DFT results

Sr$_2$TeF$_2$(001) [No. 139] by r2SCAN => specific surface energy 0.66 J/m²